DFT results

HSE06 gives LiRhF4 in Cmmm (+1.2% uniaxial strain along [010]) a longest distance from F to its first shell of neighbours of 2.280 Å and a mean transverse strain of -0.115 %.
r²SCAN+D3(BJ) predicts that YLu₂F₃Br₆ in C2/m (-1% strain applied along the [001] axis) has a longest distance from F to its first shell of neighbours of 2.153 Å and a mean transverse strain of 0.404 %.
r²SCAN gives Ca2HgF6 in Immm (+2.4% biaxial strain in the (001) plane) a longest distance from F to its first shell of neighbours of 2.877 Å and a strain normal to the (001) plane of -2.411 %.
HSE06+D3 gives SeOF2 in P21/m (at 4 GPa) a longest distance from F to its first shell of neighbours of 1.757 Å and a change in volume of -19.98 %.
PBEsol predicts that Cs₂TiF₄Cl₂ in C2/m (+0.8% biaxial strain parallel to (001)) has a longest distance from F to its first shell of neighbours of 1.854 Å and a strain normal to the (001) plane of -1.049 %.
r²SCAN predicts that InSnF₅ in Immm (-0.75% biaxial strain parallel to (001)) has a longest distance from F to its first shell of neighbours of 2.045 Å and a strain normal to the (001) plane of 0.177 %.
r²SCAN predicts that Rb4I3BrF4 in Amm2 (+1.5% uniaxial strain along [001]) has a longest distance from F to its first shell of neighbours of 2.938 Å and a mean transverse strain of -0.399 %.
HSE06 gives MnAlF₅ in Immm (+1.6% biaxial strain parallel to (100)) a longest distance from F to its first shell of neighbours of 2.061 Å and a strain normal to the (100) plane of -0.735 %.
HSE06 gives TlSbF₄ in C2 (+1% biaxial strain parallel to (001)) a longest distance from F to its first shell of neighbours of 2.070 Å.
r²SCAN+rVV10 gives NiO₂F₂ in P-1 (-2.4% strain applied along the [010] axis) a longest distance from F to its first shell of neighbours of 1.948 Å and a mean transverse strain of 0.668 %.
r²SCAN gives RbKBr2F2 in Cmcm a longest distance from F to its first shell of neighbours of 2.816 Å.
HSE06+D3 gives Br₃F in Cmc2₁ a longest distance from F to its first shell of neighbours of 1.840 Å.
r²SCAN gives K₂MgH₃F in Immm (at a pressure of 1.5 GPa) a longest distance from F to its first shell of neighbours of 2.009 Å and a change in volume of -4.615 %.
HSE06 predicts that ferruccite (NaBF₄) (at a pressure of 1.5 GPa) has a longest distance from F to its first shell of neighbours of 1.396 Å and a change in volume of -5.328 %.
HSE06+D3 gives C₂F₄ in P2₁/c (at a pressure of 1 GPa) a longest distance from F to its first shell of neighbours of 1.317 Å and a change in volume of -7.836 %.
r²SCAN predicts that FrAgF5 in C2/m (+1% biaxial strain in the (010) plane) has a longest distance from F to its first shell of neighbours of 2.105 Å and a strain normal to the (010) plane of -0.161 %.